According to DFT (PBE), the neutral P vacancy (site 3 of 3) in NaGe₃P₃ [Pmc2₁] (28-atom host supercell) (remark: doubtful: the cell, or its vacuum, may be too small for this result) has a mean outward shift of the defect site's first shell of neighbours of 0.182 Å and a largest shift of a host atom of 0.483 Å. At the DFT (PBEsol) level, the (100) surface of ordered Si₀.₅Sn₀.₅ [Ama2] (H-terminated 8.4 Å slab) shows an ionization potential of 4.61 eV. According to HSE06 hybrid DFT, a 2D slab of ordered InTe₀.₅Se₀.₁₂₅S₀.₃₇₅ (remark: doubtful) has an electron affinity of 3.85 eV. At the DFT (PBEsol) level, TiNbC [P3m1] shows an energy of formation of -0.61 eV per atom.